Computed values

| Compound | Symmetry | Case | Method | Remark | Result |
|---|---|---|---|---|---|
| BeZnSn2As4 | I-4 | Cr on Sn's site, site 2d at 0 0.5 0.75 | HSE06 hybrid DFT | - | transition level above valence band (0/-1) 0.22 eV; transition level below conduction band (0/-1) 0.93 eV; transition level above valence band (-1/-2) 0.97 eV; transition level below conduction band (-1/-2) 0.18 eV |
| rock-salt PbTe | - | fluorine-on-tellurium substitution | DD-RSH-CAM | - | transition level above valence band (+1/-1) 0.79 eV; transition level below conduction band (+1/-1) 0.14 eV |
| Ba2ZnSi2O7 | C2/c | O vacancy, site 8f at 0.2 0.16 0.76 | DD-RSH-CAM | further charges may be stable | transition level above valence band (+2/0) 4.53 eV; transition level below conduction band (+2/0) 3.55 eV |
| HgIn4As4Se | R3m, #160 | antisite arsenic on the selenium sublattice | HSE06 hybrid DFT | - | transition level above valence band (0/-1) 0.03 eV; transition level below conduction band (0/-1) 0.27 eV |
| Bi2Se2S | R3m | Sn on Bi's site, site 3a at 0 0 0.2 | HSE06 hybrid DFT | - | transition level above valence band (+1/-1) 0.76 eV; transition level below conduction band (+1/-1) 0.35 eV |
| double perovskite Sr2InTaO6 | - | strontium vacancy defect | HSE06 hybrid DFT | - | transition level above valence band (+2/+1) 0.63 eV |
| rhombohedral perovskite LaAlO3 | - | antisite aluminum on the lanthanum sublattice | DD-RSH-CAM | - | transition level above valence band (0/-2) 5.68 eV; transition level below conduction band (0/-2) 0.78 eV |
| Sr2Bi2O7 | Imma, #74 | chlorine-on-oxygen substitution, Wyck. 8h, x/a = 0, y/b = 0.09, z/c = 0.27 | r²SCAN with HSE06 band edges | further charges may be stable | transition level above valence band (+1/0) 1.66 eV |